Calculated properties

Formula & Case & Theory & Ag–NH3 bond length [Å] & Shortest Ag–O_w bond distance [Å] & Ag–H2O bond length (max) [Å] \\
\hline
monocation [Ag(NH3)(H2O)3]⁺ in water solution & roughly tetrahedral, singlet & B3LYP-D4/C-PCM with no outer waters & 2.203 & 2.470 & 2.553 \\